DFT results

r2SCAN+rVV10 run on MgCd4Te5 (R3m) finished: ω_max = 277 cm^-1, highest zone-centre LO frequency = 277 cm^-1, average phonon frequency = 112 cm^-1, first-moment Debye temperature = 216 K, maximum phonon gap = 70 cm^-1, zero-point energy (ZPE) = 20.9 meV per atom
r2SCAN+U run on K₆Na₂MnW₆O₂₄·12H₂O (R3̄m) finished: ω_max = 3666 cm^-1, highest zone-centre LO frequency = 3666 cm^-1, average phonon frequency = 777 cm^-1, first-moment Debye temperature = 1491 K, maximum phonon gap = 1735 cm^-1, zero-point energy (ZPE) = 144.5 meV per atom
r2SCAN run on M-fergusonite dysprosium tantalate finished: ω_max = 840 cm^-1, highest zone-centre LO frequency = 834 cm^-1, average phonon frequency = 362 cm^-1, first-moment Debye temperature = 694 K, maximum phonon gap = 0 cm^-1, zero-point energy (ZPE) = 67.3 meV per atom
r2SCAN+rVV10 run on WMoSeS₃ (P3m1) finished: ω_max = 468 cm^-1, highest zone-centre LO frequency = 468 cm^-1, average phonon frequency = 267 cm^-1, first-moment Debye temperature = 512 K, maximum phonon gap = 35 cm^-1, zero-point energy (ZPE) = 49.6 meV per atom
r2SCAN run on Zn2Te3O8 (C2/c) finished: ω_max = 761 cm^-1, highest zone-centre LO frequency = 761 cm^-1, average phonon frequency = 330 cm^-1, first-moment Debye temperature = 632 K, maximum phonon gap = 10 cm^-1, zero-point energy (ZPE) = 61.3 meV per atom
r2SCAN run on LaCrSe₃ (Pnma) (remark: may be too low, without LO-TO splitting) finished: ω_max = 285 cm^-1
r2SCAN+U+rVV10 run on Tl₂MnBr₄Cl₂ (I4/mmm) (remark: has imaginary modes; may be too low, without LO-TO splitting) finished: ω_max = 358 cm^-1
r2SCAN run on Ag₂Mn₂AlS₆ (C2/m) (remark: may be too low, without LO-TO splitting) finished: ω_max = 361 cm^-1
r2SCAN run on BaMn2O4(O2)2 (Fddd) finished: ω_max = 1147 cm^-1, highest zone-centre LO frequency = 1143 cm^-1, average phonon frequency = 393 cm^-1, first-moment Debye temperature = 753 K, maximum phonon gap = 423 cm^-1, zero-point energy (ZPE) = 73.0 meV per atom
r2SCAN run on BaPr₂PdO₅ (P4/mbm) finished: ω_max = 683 cm^-1, average phonon frequency = 268 cm^-1, first-moment Debye temperature = 514 K, maximum phonon gap = 120 cm^-1, zero-point energy (ZPE) = 49.8 meV per atom, specific heat c_v at 298 K = 0.313 J/g·K
r2SCAN run on LaRu₂Ge₂ (I4/mmm) finished: ω_max = 284 cm^-1, average phonon frequency = 170 cm^-1, first-moment Debye temperature = 327 K, maximum phonon gap = 13 cm^-1, zero-point energy (ZPE) = 31.7 meV per atom, specific heat c_v at 298 K = 0.240 J/g·K
r2SCAN+U+rVV10 run on rhombohedral chromium tribromide finished: ω_max = 315 cm^-1, highest zone-centre LO frequency = 311 cm^-1, average phonon frequency = 153 cm^-1, first-moment Debye temperature = 294 K, maximum phonon gap = 58 cm^-1, zero-point energy (ZPE) = 28.5 meV per atom
r2SCAN+rVV10 run on CrW2Te2Se4 (Pc) (remark: may be too low, without LO-TO splitting) finished: ω_max = 303 cm^-1
r2SCAN run on SrTiF₆·2H₂O (P2₁/c) finished: ω_max = 3778 cm^-1, highest zone-centre LO frequency = 3778 cm^-1, average phonon frequency = 690 cm^-1, first-moment Debye temperature = 1323 K, maximum phonon gap = 1839 cm^-1, zero-point energy (ZPE) = 128.3 meV per atom
r2SCAN run on KYSiS4 (P21) finished: ω_max = 595 cm^-1, highest zone-centre LO frequency = 594 cm^-1, average phonon frequency = 228 cm^-1, first-moment Debye temperature = 437 K, maximum phonon gap = 92 cm^-1, zero-point energy (ZPE) = 42.4 meV per atom
r2SCAN+U run on Mn₂HfWO₈ (Cmmm) finished: ω_max = 815 cm^-1, average phonon frequency = 375 cm^-1, first-moment Debye temperature = 720 K, maximum phonon gap = 12 cm^-1, zero-point energy (ZPE) = 69.8 meV per atom, specific heat c_v at 298 K = 0.373 J/g·K
r2SCAN+rVV10 run on MgZnSe₂ (Pna2₁) finished: ω_max = 326 cm^-1, highest zone-centre LO frequency = 326 cm^-1, average phonon frequency = 173 cm^-1, first-moment Debye temperature = 332 K, maximum phonon gap = 47 cm^-1, zero-point energy (ZPE) = 32.2 meV per atom
r2SCAN run on SrB₂S₄ (P2₁/c) finished: ω_max = 790 cm^-1, highest zone-centre LO frequency = 790 cm^-1, average phonon frequency = 348 cm^-1, first-moment Debye temperature = 667 K, maximum phonon gap = 81 cm^-1, zero-point energy (ZPE) = 64.6 meV per atom
r2SCAN+rVV10 run on cadmium selenide (P6₃/m) finished: ω_max = 228 cm^-1, highest zone-centre LO frequency = 225 cm^-1, average phonon frequency = 118 cm^-1, first-moment Debye temperature = 227 K, maximum phonon gap = 13 cm^-1, zero-point energy (ZPE) = 22.0 meV per atom; vs experimental value: CdSe (P63mc): Debye temperature 180 K; CdSe (hexagonal, P63mc): zone-centre LO phonon 218 cm⁻¹ (infrared lattice spectra)
r2SCAN run on LiBa2Fe2N3 (C2/c) finished: ω_max = 634 cm^-1, highest zone-centre LO frequency = 634 cm^-1, average phonon frequency = 286 cm^-1, first-moment Debye temperature = 549 K, maximum phonon gap = 84 cm^-1, zero-point energy (ZPE) = 53.2 meV per atom
r2SCAN run on Ca6ZrO8 (Fm-3m) finished: ω_max = 611 cm^-1, average phonon frequency = 310 cm^-1, first-moment Debye temperature = 595 K, maximum phonon gap = 12 cm^-1, zero-point energy (ZPE) = 57.6 meV per atom, specific heat c_v at 298 K = 0.668 J/g·K
r2SCAN run on Cu₂C₃S₃ (P1̄) finished: ω_max = 1500 cm^-1, average phonon frequency = 461 cm^-1, first-moment Debye temperature = 884 K, maximum phonon gap = 219 cm^-1, zero-point energy (ZPE) = 85.7 meV per atom, specific heat c_v at 298 K = 0.534 J/g·K
r2SCAN+U run on Mn7SiO12 (I41/acd) finished: ω_max = 960 cm^-1, highest zone-centre LO frequency = 960 cm^-1, average phonon frequency = 388 cm^-1, first-moment Debye temperature = 745 K, maximum phonon gap = 202 cm^-1, zero-point energy (ZPE) = 72.2 meV per atom
r2SCAN+rVV10 run on Cd₅TeSe₄ (P3m1) finished: ω_max = 202 cm^-1, highest zone-centre LO frequency = 202 cm^-1, average phonon frequency = 118 cm^-1, first-moment Debye temperature = 226 K, maximum phonon gap = 15 cm^-1, zero-point energy (ZPE) = 21.9 meV per atom
r2SCAN+U run on manganocolumbite (manganese niobate) finished: ω_max = 864 cm^-1, average phonon frequency = 368 cm^-1, first-moment Debye temperature = 706 K, maximum phonon gap = 0 cm^-1, zero-point energy (ZPE) = 68.5 meV per atom, specific heat c_v at 298 K = 0.505 J/g·K
r2SCAN+rVV10 run on PdSe6Br2 (P-1) finished: ω_max = 279 cm^-1, average phonon frequency = 135 cm^-1, first-moment Debye temperature = 259 K, maximum phonon gap = 31 cm^-1, zero-point energy (ZPE) = 25.1 meV per atom, specific heat c_v at 298 K = 0.290 J/g·K
r2SCAN+rVV10 run on Hf2TiS6 (C2/m) finished: ω_max = 363 cm^-1, highest zone-centre LO frequency = 363 cm^-1, average phonon frequency = 219 cm^-1, first-moment Debye temperature = 421 K, maximum phonon gap = 0 cm^-1, zero-point energy (ZPE) = 40.8 meV per atom
r2SCAN+U run on ZnCo(PO₄)(OH) (P1̄) finished: ω_max = 3623 cm^-1, highest zone-centre LO frequency = 3623 cm^-1, average phonon frequency = 580 cm^-1, first-moment Debye temperature = 1113 K, maximum phonon gap = 2433 cm^-1, zero-point energy (ZPE) = 107.9 meV per atom
r2SCAN run on AgCrSnSe₃ (Cmcm) finished: ω_max = 276 cm^-1
r2SCAN+U run on FeScIn₂O₆ (R3) finished: ω_max = 654 cm^-1, highest zone-centre LO frequency = 643 cm^-1, average phonon frequency = 342 cm^-1, first-moment Debye temperature = 655 K, maximum phonon gap = 20 cm^-1, zero-point energy (ZPE) = 63.5 meV per atom
r2SCAN run on orthorhombic antiperovskite Ca₃SiO (Pnma) finished: ω_max = 433 cm^-1, average phonon frequency = 221 cm^-1, first-moment Debye temperature = 424 K, maximum phonon gap = 0 cm^-1, zero-point energy (ZPE) = 41.1 meV per atom, specific heat c_v at 298 K = 0.682 J/g·K
r2SCAN+rVV10 run on ytterbium oxychloride (R3̄m) finished: ω_max = 553 cm^-1, highest zone-centre LO frequency = 531 cm^-1, average phonon frequency = 255 cm^-1, first-moment Debye temperature = 489 K, maximum phonon gap = 84 cm^-1, zero-point energy (ZPE) = 47.4 meV per atom